Calculated properties

- Np (P4/nmm), +3.6% biaxial strain in the (001) plane, other dimensions held: r2SCAN+SOC D(E) averaged from about 0.2 eV below to about 0.2 eV above E$_{F}$ 2.881 states/eV per atom, avg. Fermi velocity v$_{F}$ 1.457 10⁵ m/s, E$_{strain}$ 76.20 meV atom⁻¹, average in-plane normal stress (+ tensile, − compressive) 15.89 GPa
- rhombohedral Sn$_{5}$SiC$_{4}$ (No. 160), pressurized to 4 GPa: MS-PBEl (remark: doubtful: the k-mesh, or the interpolation on it, may be too coarse) D(E) averaged from about 0.2 eV below to about 0.2 eV above E$_{F}$ 0.357 states/eV per atom
- monoclinic Sc$_{6}$Si$_{2}$BC (No. 12): DFT (PBEsol) D(E) averaged from about 0.2 eV below to about 0.2 eV above E$_{F}$ 0.887 states/eV per atom
- tetragonal ZrNiAuSi$_{2}$ (No. 119), in the unit cell of ZrNiCuSi$_{2}$: TM D(E) averaged from about 0.2 eV below to about 0.2 eV above E$_{F}$ 0.328 states/eV per atom
- tetragonal Au$_{5}$Al$_{3}$ (No. 123): DFT (PBEsol) D(E) averaged from about 0.2 eV below to about 0.2 eV above E$_{F}$ 0.229 states/eV per atom
- tetragonal Co$_{4}$Au$_{5}$In (No. 123), in the unit cell of Co$_{4}$Pt$_{5}$In: DFT (r2SCAN) D(E) averaged from about 0.2 eV below to about 0.2 eV above E$_{F}$ 0.516 states/eV per atom, degree of spin polarisation around E$_{F}$ -49.65 %, maximum site-projected spin moment 1.991 μB
- tetragonal Hf$_{2}$NbGe$_{2}$ (No. 127), in the unit cell of Ti$_{2}$NbGe$_{2}$: HLE17 D(E) averaged from about 0.2 eV below to about 0.2 eV above E$_{F}$ 0.450 states/eV per atom
- trigonal Ti$_{3}$SeTe$_{5}$ (No. 156): DFT (LDA) D(E) averaged from about 0.2 eV below to about 0.2 eV above E$_{F}$ 0.487 states/eV per atom